DFT results

Within r2SCAN meta-GGA, a dilute Cr impurity in Nb₁₈CrGa₁₁ (space group C2, No. 5) (remark: with the Cr on Nb) is found to have a dopant heat of solution ΔH_sol of 0.78 eV, a dopant solution enthalpy ΔH_sol at the solid solubility limit of 0.79 eV, a volume change per dopant atom of -2.0 Å^3 and an Eb (solute–vacancy) of 0.44 eV.
Within r2SCAN meta-GGA, a dilute Rh impurity in Ti₁₁RhB₂₄ (space group R3̄m, No. 166) is found to have a dopant heat of solution ΔH_sol of 1.23 eV, a dopant solution enthalpy ΔH_sol at the solid solubility limit of 2.10 eV, a volume change per dopant atom of 1.1 Å^3 and an Eb (solute–vacancy) of 0.78 eV.
Within r2SCAN meta-GGA, a dilute In impurity in Pd₁₅InB₈ (space group Cm, No. 8) is found to have a dopant heat of solution ΔH_sol of 1.11 eV, a dopant solution enthalpy ΔH_sol at the solid solubility limit of 2.25 eV, a volume change per dopant atom of 6.6 Å^3 and an Eb (solute–vacancy) of 1.18 eV.
A dilute Au impurity in V₁₅AuC₈ (space group Cm, No. 8) was studied in r2SCAN meta-GGA, where its dopant heat of solution ΔH_sol equals 2.88 eV, its dopant solution enthalpy ΔH_sol at the solid solubility limit equals 2.99 eV, its volume change per dopant atom equals 4.5 Å^3 and its Eb (solute–vacancy) equals 1.92 eV.
Within r2SCAN meta-GGA, a dilute Ni impurity in NiIr₁₆Si₁₅ (space group Cm, No. 8) (remark: with the Ni on Ir) is found to have a dopant heat of solution ΔH_sol of -0.68 eV, a dopant solution enthalpy ΔH_sol at the solid solubility limit of -0.13 eV, a volume change per dopant atom of -3.3 Å^3 and an Eb (solute–vacancy) of -0.30 eV.
A dilute Y impurity in YSc₁₅Ge₃₂ (space group Cm, No. 8) was studied in r2SCAN meta-GGA, where its dopant heat of solution ΔH_sol equals -1.83 eV, its dopant solution enthalpy ΔH_sol at the solid solubility limit equals 0.24 eV, its volume change per dopant atom equals 8.6 Å^3 and its Eb (solute–vacancy) equals 0.06 eV.
Within r2SCAN meta-GGA, a dilute Y impurity in YW₁₅C₁₆ (space group Fmm2, No. 42) is found to have a dopant heat of solution ΔH_sol of 3.71 eV, a dopant solution enthalpy ΔH_sol at the solid solubility limit of 4.92 eV, a volume change per dopant atom of 8.0 Å^3 and an Eb (solute–vacancy) of 1.29 eV.
A dilute Ca impurity in CaHf₁₅Si₁₆ (space group Cm, No. 8) was studied in r2SCAN meta-GGA, where its dopant heat of solution ΔH_sol equals 0.06 eV, its dopant solution enthalpy ΔH_sol at the solid solubility limit equals 1.28 eV, its volume change per dopant atom equals 7.9 Å^3 and its Eb (solute–vacancy) equals 0.16 eV.